| compound | symmetry | case | theory | remark | result |
|---|---|---|---|---|---|
| reactant complex (RC) for the abstraction WF6(g) + CH3(g) → WF5(g) + CH3F(g) | - | 2S+1 = 2 | r2SCAN-D4//ωB97X-D3(BJ) | not checked against measurements; strong spin-orbit coupling is left out | enthalpy at 298 K relative to the separated reactants -0.2 kJ/mol |
| clean Cu(111) compared with amorphous SiO2 with an OH density of 4.1 nm⁻² | - | initial uptake of tetrakis(dimethylamido)hafnium after the inhibitor pivalic acid (100 Pa; a layer with a one-molecule gap in each cell wherever it stays), gas-phase precursor at a pressure of 10 Pa | transition-state theory on r2SCAN+rVV10 (no better than guessing on published processes) | this method missed its lab check on sticking probabilities; first steps on ideal surfaces, not a film's selectivity; one patch of a glass that a learned potential made; the slab has a lower form; this approach missed its lab check on selectivity; uptake on Cu(111) is rough; uptake on SiO2 is rough | log10 of the uptake rate on Cu(111) over that on SiO2 (250 °C) -3.2 |
| clean W(110) | - | reaction HfCp(NMe2)3 → C11H22HfN3* + H* (by C-H scission; HfCp(NMe2)3 = (cyclopentadienyl)tris(dimethylamido)hafnium) at a full inhibitor layer of diethyl sulfide (bound by Et2S → C2H5S* + C2H5*; 2.7 per nm²), 1.48 nm² periodic slab model | optB88-vdW//r2SCAN+rVV10 | not checked against measurements; the inhibitors move aside, over an unknown barrier | transition-state energy (relative to the separated reactants) 0.71 eV; activation barrier (from the adsorbed state) 1.65 eV; shift of the transition-state energy by the inhibitor (inhibited less uninhibited surface, each at its best site) 3.23 eV; reaction energy (from the separated reactants to the adsorbed products) 0.43 eV |
| clean Ru(0001) | - | reaction HfCp(NMe2)3 → Hf(C5H5)(NMe2)2* + NMe2* (HfCp(NMe2)3 = (cyclopentadienyl)tris(dimethylamido)hafnium) at a full inhibitor layer of butylphosphonic acid (bound by BuPO3H2 → PC4H10O3* + ½ H2; 5.7 per nm²), less one molecule per cell,, in-plane cell area 1.57 nm², pressure of the gas 10 Pa | transition-state theory on rev-vdW-DF2//r2SCAN+rVV10 | not checked against measurements; a surface atom is drawn up, over an unknown barrier; from a constrained structure, not a true saddle; its electronic state is in doubt; the reference layer relaxed to a lower form; with estimated vibrations | log10 of the rate constant of the reaction from the adsorbed state in s⁻¹ (250 °C) -67.2 |
| gas-phase ion-pair formation e⁻ + ZrCp2Cl2 → ZrCpCl2⁺ + Cp⁻ + e⁻ | - | - | r2SCAN-D4//ωB97X-D3(BJ) | not checked against measurements | thermochemical threshold energy at 0 K 8.74 eV |
| gaseous 4-methylamino-3-penten-2-one (Hacnac) | - | C atom (bonded to H and 2 C), one molecule in free space | r2SCAN+rVV10 | - | bond length C-H 1.08 Å; shortest bond length C-C 1.38 Å; longest bond length C-C 1.43 Å |
| the gas-phase dissociation Zr(SH)2⁻ → Zr(SH) + SH⁻ | - | - | ωB97M-V//ωB97X-D3(BJ) | not checked against measurements; a ground state's spin is unsure | dissociation energy at 0 K 3.34 eV |
| dissociative electron attachment to gas-phase Zr(SiH3)4 forming SiH3⁻ and Zr(SiH3)3 | - | - | ωB97M-V//ωB97X-D3(BJ) | not checked against measurements | thermochemical threshold energy at 0 K 0.84 eV |
| aqueous Ge(SiH3)3-SiH3 + F⁻ reaction (Ge–Si cleavage, SiGe cluster model) | - | 3 additional explicit water molecules, 1 M etchant, direct pathway without adduct formation | ωB97M-V/SMD//B3LYP-D4 | this method missed its lab check; ωB97M-V's barriers for Ge and SiGe are far above those from measured etch rates | Gibbs energy barrier at 25 °C (largest rise from the reactants or any minimum reached first) 182.5 kJ/mol; log10 of the Eyring rate per bond in s⁻¹ (25 °C, 1 mol/L of etchant) -19.2; log10 of the second-order Eyring rate constant per bond in L mol⁻¹ s⁻¹ (25 °C, dilute limit) -19.2 |
| polar orthorhombic (Pca21) Hf0.5Zr0.5O2 with Ge on 6.25% of the cation sites | - | (111) film at -1% biaxial strain, one quasi-random Hf15Zr15Ge2O64 cell, uniform polarization reversal with the polar and spacer layers swapping roles | DFT-PBEsol | the same calculation in r2SCAN+rVV10 missed its lab check; real films switch at far lower fields | intrinsic coercive field from the path's steepest slope (forward) 8.6 MV/cm; intrinsic coercive field from the path's steepest slope (backward) 8.9 MV/cm |
| InGaZnO4 | P2/m | iridium substitutional on gallium (IrGa), ordered Ga/Zn rows, net charge +1, S = 1/2 spin state, roughly Cs-symmetric | PBEsol on HSE06 geometries | - | net spin on all the Ga atoms 0.03 electrons; net spin on all the In atoms 0.00 electrons; net spin on all the Ir atoms 0.58 electrons; net spin on all the O atoms 0.37 electrons; net spin on all the Zn atoms 0.02 electrons |
| alpha-Al2O3 | R-3c | Co on Al's site, charge 0 | DFT (r2SCAN) | such values missed their lab check, which had only other elements | initial-state Al 2p binding-energy shift from the perfect crystal (one atom 2.6 Å from the defect's centre) 0.08 eV; initial-state Al 2p binding-energy shift from the perfect crystal (mean over 3 atoms 2.8 Å from the defect's centre) -0.05 eV; initial-state Al 2p binding-energy shift from the perfect crystal (mean over 2 atoms 3.3 Å from the defect's centre) -0.07 eV |
| single Zn impurity atom in a bond-switched amorphous SiO2 network at ordinary density | - | electron chemical potential at midgap | DD-PBE0 on r2SCAN geometries | not checked against measurements; the glass is a bond-switching model; no lower charge was tried | most stable charge state 0.00 e |
| otherwise clean Si(001)-2×1 | - | reaction CH2* → CH* + H* (decomposition of an adsorbed fragment; the group's H moves to a surface Si atom that is bonded to its site) bridging neighbouring atoms of two dimers in one row (Si and Si), 2.36 nm² cell | HSE06-D3(BJ)//r2SCAN+rVV10 | r2SCAN+rVV10 missed its lab check on barriers; a state with two lone dangling bonds may have a lower, spin-polarized form | activation barrier 2.25 eV; reverse barrier 1.26 eV |
| the reaction Mo(N(CH3)2)4(g) + 4 H2O2(g) → Mo(s) + 8 CO(g) + 16 H2(g) + 2 N2(g) | - | - | CCSD(T) with measured sublimation enthalpies | - | reaction enthalpy at 298 K -5.00 eV |
| Ti on the Al site at the (101)[010] symmetric tilt grain boundary in θ-CuAl2 | - | most stable solute configuration, Γ = 1/0.92 atoms/nm² | DFT (r2SCAN) | a lower structure of the clean boundary exists | shortest Ti-Cu distance from the solute 2.73 Å; shortest Ti-Al distance from the solute 2.78 Å; Bader charge of the Ti solute 1.15 e; Hirshfeld magnetic moment of the Ti solute 0.00 μB; Voronoi volume of the Ti solute 16.9 Å³ |